Computed values

According to r2SCAN meta-GGA, Hf3V4N7 [No. 12] has a unit-cell parameter a of 10.03 Å, a b lattice parameter of 3.037 Å, a c of 9.403 Å, a mass per unit volume of 9.736 g cm⁻³, an average distance from each atom to its closest neighbor of 2.066 Å and a conventional-cell β of 93.83 deg.
According to r2SCAN meta-GGA, TiNiCu2 [P4/nmm] has a bulk modulus B_0 of 167 GPa.
At the SCAN level, TiCoPtAl [F-43m] shows a magnetization M of 0.50 μB/atom.
At the PBEsol+DMFT level, VIr2Zn [P4/mmm] shows a maximum dynamically screened moment of a d shell in the paramagnetic state of 0.260 Bohr magnetons, a largest instantaneous d-shell moment m_inst of 1.800 Bohr magnetons and a mass enhancement factor of 1.179.
According to DFT (PBEsol), CdZnSSe [No. 160] (in the MgZnSSe lattice) has an average distance from each atom to its closest neighbor of 2.366 Å and a mean distance between the cadmium site and the 4 closest atoms of 2.501 Å.
At the r2SCAN meta-GGA level, Pb2FeTaO6 [No. 25] (remark: not the ground state) shows a heat of formation of -2.05 eV/atom.
At the HSE06 hybrid DFT level, K2AgF3 [No. 164] shows a mass per unit volume of 3.752 g cm⁻³, an average distance from each atom to its closest neighbor of 2.597 Å, a unit-cell parameter a of 3.724 Å, a c of 8.956 Å and a mean distance between the potassium site and the 6 closest atoms of 2.660 Å.
According to DFT (PBEsol), Sr2HfBiO6 [No. 146] (in the Ca2HfBiO6 lattice) has an average DOS within approximately ±0.2 eV of the Fermi level of 0.274 states/eV per atom.
According to DFT (PBEsol), RuTaO4 [No. 13] (remark: without LO-TO splitting) has a highest Γ-point phonon frequency of 758 cm⁻¹.
According to PET-OMat-S (machine-learned potential), NbW4 [No. 87] has a Voigt–Reuss–Hill shear modulus of 109.9 GPa, an E_VRH of 290.0 GPa, an elastic modulus C11 of 421.7 GPa, an elastic modulus C12 of 202.6 GPa, an elastic modulus C13 of 179.1 GPa and an elastic modulus C33 of 449.3 GPa.
At the rev-vdW-DF2 level, B1 CdO shows a Debye temperature from elastic wave velocities of 346.5 K. When it is measured, the Debye temperature is 415 K (cubic).
At the MACE-MPA-0 (machine-learned potential) level, Sc4PdPt2Ga [No. 166] (remark: without LO-TO splitting) shows a highest Γ-point phonon frequency of 215 cm⁻¹.
According to PET-MAD-S 1.6 (machine-learned potential), ScAg5 [C2/m] (+2% biaxial strain in the (010) plane, other dimensions held) has a strain energy per atom of 7.630 meV per atom and a mean in-plane stress σ_∥ (positive = tensile) of 3.210 GPa.
According to vdW-DF, BaSb2Nb2O9 [No. 139] (remark: doubtful: it includes the strain energy of another functional's geometry) has a heat of formation of -2.41 eV/atom.
At the DFT (PBEsol) level, Sr2MgIn3 [No. 8] shows an average DOS within approximately ±0.2 eV of the Fermi level of 0.422 states/eV per atom.
At the DD-r2SCANH level, Sr2LaTaO6 [No. 12] shows a calculated band gap E_g of 6.00 eV.